Calculated properties

Calculations on TiTaAu (P4/nmm, No. 129) with HSE yield a calculated VBM–CBM gap of 0.00 eV.
With r²SCAN, we obtain for AgTlSnClF5 (P1, No. 1) an electron band mass of 0.78 m_e.
With GGA-PBEsol, we obtain for In3GaAs4 (P-4m2, No. 115) (ε_biax = +1.5% in the (110) plane) a frequency of the lowest Γ-point optical mode (negative values denote imaginary frequencies) of 45.51 cm⁻¹.
With SCAN+rVV10, we obtain for LaHI2 (P6_3/mmc, No. 194) an electron band mass of 1.40 m_e.
Calculations on Au3Ag2In (P-6m2) with HSE12s (remark: without LO-TO splitting) yield a highest-frequency Γ mode without LO–TO splitting of 154 cm⁻¹.
Calculations on Ba3SrBi2O (Immm) with HSE (remark: doubtful: the cell and its end members may not have kept one structure) yield a mixing enthalpy with respect to I4/mmm Ba4Bi2O and I4/mmm Sr4Bi2O of -15.67 meV atom⁻¹.
With GGA-PBEsol, we obtain for AlPSSe3 (P1, No. 1) a mean atomic volume of 24.6 A^3/atom.
Calculations on Cd3Pt4Zn (I4/mmm, No. 139) with r²SCAN+D3(BJ)-ATM yield a formation energy from the elements of -0.44 eV per atom.
Calculations on Sn2PbSi5 (P-42m, No. 111) (under uniaxial strain of -0.75% in the [001] direction) with r²SCAN+SOC yield an E_strained − E_unstrained of 0.373 meV atom⁻¹ and an applied uniaxial stress (σ > 0 for tension) of -0.603 GPa.
With r²SCAN, we obtain for Sc2GaAl2N5 (I-4m2, No. 119) a formation energy from the elements of -1.42 eV per atom.
With r²SCAN+D3(BJ), we obtain for Sr2GeSiN4 (I-4, No. 82) a calculated lowest direct bandgap of 4.186 eV.
Calculations on Ga4BAs5 (R3m, No. 160) (under uniaxial strain of +1% in the [11-20] direction) with PBE0 yield a mean atomic volume of 21.1 A^3/atom.
Calculations on rhombohedral barium metatitanate (R3m, No. 160) (under uniaxial strain of +1.5% in the [11-20] direction, other dimensions fixed) with GW (G₀W₀@HSE06) yield a calculated VBM–CBM gap of 4.33 eV. Experiment gives BaTiO3 (P4mm) a band gap of 3.1 eV (undoped, approximate).
Calculations on MgBe2ZnS4 (P-42m) (+2% biaxial strain in the (001) plane) with evGW0@r²SCAN yield a calculated lowest direct bandgap of 4.941 eV.
Calculations on Mg2ZnO3 (Cmc2_1, No. 36) with BEEF-vdW yield a mixing enthalpy with respect to P63mc ZnO and P63mc MgO of -5.686 meV atom⁻¹.
With PET-OMAD-S+D3(BJ) (machine-learned potential), we obtain for GaAsS4 (I-4, No. 82) (remark: doubtful: it relaxed to a cell whose proportions differ from the given one's by over 8%) a polycrystalline shear modulus in the Voigt-Reuss-Hill approximation of 20.79 GPa, a Young's modulus (Voigt–Reuss–Hill average) of 50.91 GPa, an elastic stiffness constant C11 of 47.26 GPa, an elastic stiffness constant C12 of 10.23 GPa, an elastic stiffness constant C13 of 30.34 GPa and an elastic stiffness constant C33 of 59.27 GPa.